PBEsol run on Li2CoMn (space group P4/mmm) finished: formation enthalpy = 0.34 eV/atom
LDA run on IrV5 (space group Cmmm) (remark: doubtful: it includes the strain energy of another functional's geometry) finished: formation enthalpy = -0.29 eV/atom